Calculated properties

zirconium vanadium oxide ZrV2O6 in Cm, #8 by r²SCAN+U -> compression modulus 165 GPa
gadolinium niobium oxide GdNbO4 in I4_1/a, #88 by r²SCAN shifted to the HSE06 gap -> threshold energy for direct absorption of 1 per micrometer 5.70 eV, calculated energy difference ΔE (absorption onset minus band gap) 0.16 eV, threshold energy for direct absorption of 10 per micrometer 5.81 eV, direct absorption coefficient at 589 nm 0.00 per μm, ideal solar cell efficiency η (thickness L = 0.5 μm, direct absorption) 0.0 %
VFeNiRh intermetallic in Pmmm, #47 by r²SCAN (remark: metallic, and in good metals electrons carry most of the heat) -> Pugh's ratio B/G 1.78, longitudinal speed of sound 6.26 km s⁻¹, shear sound velocity 3.55 km s⁻¹, average sound speed v_avg 3.94 km s⁻¹, Debye temp. 508 K, κ_ph,min 1.4 W/m-K
CaCu5-type LaNi5 in P6/mmm, #191 by r²SCAN -> CIE L* 83, a* -1, CIELAB b* 4, C* value in CIELAB color space 4
cobalt manganese tin oxide Co3Mn3Sn2O16 in Cm, #8 by r²SCAN+U -> calculated min. direct gap 1.60 eV, calculated band-gap energy (incl. SOC) 1.55 eV
Zr3Pd2Pt in P21/m by r²SCAN -> wavelength of the dip in R(λ) 410 nm, reflectivity at the dip 41 %
nickel scandium tin oxide NiSc2SnO6 in R3, #146 by r²SCAN+U -> Néel point 5.4 K, magnetic ordering temperature in the mean-field approximation 7.2 K, Weiss temperature -4.8 K, magnon bandwidth W 2.0 meV, highest magnon speed 1.1 km s⁻¹, lowest magnon velocity 0.62 km s⁻¹
potassium cobalt cadmium hydride KCoCdH6 in P312, #149 by r²SCAN shifted to the HSE06 gap -> threshold energy for direct absorption of 1 per micrometer 4.15 eV, calculated energy difference ΔE (absorption onset minus band gap) 0.72 eV, threshold energy for direct absorption of 10 per micrometer 5.97 eV, direct absorption coefficient at 589 nm 0.00 per μm, ideal solar cell efficiency η (thickness L = 0.5 μm, direct absorption) 0.0 %
strontium nickel germanide Sr3Ni4Ge4 in Immm, #71 by r²SCAN -> compression modulus 80 GPa
Co2Ni8Pt intermetallic in C2/m, #12 by r²SCAN (remark: metallic, and in good metals electrons carry most of the heat) -> Pugh's ratio B/G 2.22, longitudinal speed of sound 5.79 km s⁻¹, shear sound velocity 3.07 km s⁻¹, average sound speed v_avg 3.43 km s⁻¹, Debye temp. 459 K, κ_ph,min 1.3 W/m-K
C15H10F2O in P-1, #2 by r²SCAN+rVV10 -> ρ 1.50 g cm⁻³
rubidium sodium neptunium sulfide Rb2NaNp3S8 in Pc, #7 by r²SCAN+rVV10 -> 4p orbital population per Rb atom (occupied states) 6.0, centre of gravity of the occupied Rb 4p states with respect to the top of the valence band -10.43 eV, 6d orbital population per Np atom (occupied states) 2.4, 5f orbital population per Np atom (occupied states) 3.9, centre of gravity of the occupied Np 5f states with respect to the top of the valence band -0.89 eV, 3p orbital population per S atom (occupied states) 4.6